According to DFT (r2SCAN), YNiIn2 in Cmcm has an yttrium electric field gradient (V_zz) of -4.96 ×10²¹ V/m², an yttrium electric field gradient (EFG) asymmetry parameter of 0.95, a nickel electric field gradient (V_zz) of 2.86 ×10²¹ V/m², a nickel electric field gradient (EFG) asymmetry parameter of 0.60, a magnitude of the Ni quadrupole coupling constant of 11.2 MHz and a highest Ni NQR frequency of 5.93 MHz.

At the DFT (r2SCAN) level, Ru4Al3Ge in Pmmm, orthorhombic shows an electronic DOS at the Fermi energy of 0.67 per eV per atom.

According to r2SCAN shifted to the HSE06 gap, La2GeO2S3 in Pnma, orthorhombic has an a-axis refractive index at 589 nm of 2.42, a refractive index n along [010] at λ = 589 nm of 2.48 and a n_c(589 nm) of 2.34.

At the hybrid DFT (HSE06) level, Bi3GaSb2O11 in Pc, monoclinic shows a calculated VBM–CBM gap of 4.2 eV.

According to r2SCAN+rVV10, RbKTl2Br4 in P2/m, monoclinic has a conduction-band density-of-states effective mass of 0.46 m_e, an effective density of states for electrons at T = 300 K of 7.7e+18 cm^-3, a gap to the next-higher conduction band of 0.59 eV, a hole effective mass of 2.9 m_e, a hole density-of-states effective mass of 4.3 m_e and a valence-band effective DOS at 300 K of 2.3e+20 cm^-3.

At the DFT (r2SCAN) level, ZrNiGe2 in P4/nmm, tetragonal shows a ρλ figure of merit along the worst transport axis of 18.9 ×10⁻¹⁶ Ω m² and a transport spin polarisation of 17 %.

According to r2SCAN+rVV10, KCu2IBrCl in P21/m, monoclinic has a magnitude of the Cl quadrupole coupling constant of 16.5 MHz and a highest Cl NQR frequency of 9.06 MHz.

At the DFT (r2SCAN) level, Ba2PtAu3Ge4 in P-4m2, tetragonal shows an imaginary part of the dielectric constant due to interband transitions at 0.5 eV of 51, an imaginary part of the dielectric constant due to interband transitions at 0.75 eV of 25, an imaginary part of the dielectric constant due to interband transitions at 1 eV of 32, an imaginary part of the dielectric constant due to interband transitions at 1.25 eV of 23, an imaginary part of the dielectric constant due to interband transitions at 1.5 eV of 16 and an imaginary part of the dielectric constant due to interband transitions at 2 eV of 15.

According to DFT (r2SCAN), La4MgZn2Ga in R-3m has a perceptual lightness L* of 83, an a* of -5, a CIELAB b* of 5 and a CIELAB chroma C* of 7.

According to r2SCAN+U, BiNiPuO6 in P-31c, trigonal has an average volume of bismuth atoms by Bader partitioning of 17.6 Å³, an average volume of nickel atoms by Bader partitioning of 8.8 Å³, an average volume of plutonium atoms by Bader partitioning of 13.0 Å³ and an average volume of oxygen atoms by Bader partitioning of 13.8 Å³.

At the DFT (r2SCAN) level, Sr2AlGe in Amm2, orthorhombic shows an abs. cross section per particle volume (small sphere in water, 400–700 nm) of 16 μm²/μm³ and an abs. cross section per particle volume (small sphere in water, 700–1350 nm) of 5.2 μm²/μm³.

According to r2SCAN+rVV10, InGaGeF6 in P3m1, trigonal has an average volume of indium atoms by Bader partitioning of 29.9 Å³, an average volume of gallium atoms by Bader partitioning of 6.6 Å³, an average volume of germanium atoms by Bader partitioning of 18.0 Å³ and an average volume of fluorine atoms by Bader partitioning of 15.0 Å³.